Computed values

Task: estimate the r2SCAN result for H_i in zinc-blende cadmium telluride (net spin 1 μB at charge 0 and 0 μB at charge -1) (remark: one charge is never the lowest (negative U)).
Answer: offset ΔQ of the potential energy curve minima for charge states 0 and -1 17.90 amu^½ Å and maximum atomic displacement between charge states 0 and -1 2.51 Å

Q: What does rev-vdW-DF2 give for the reaction Ru(Me-amd)2(CO)2* → Ru(CH3NC(CH3)NCH2)(Me-amd)(CO)2* + H* on Ru(0001) precovered with 10.1 H per nm² (1.59 nm² cell, Me-amd: N,N'-dimethylacetamidinate) (remark: a stray imaginary mode, so a lower structure may lie near; the search may have missed a lower arrangement of the layer)?
A: The zero-point energy correction to the forward activation energy is -0.16 eV.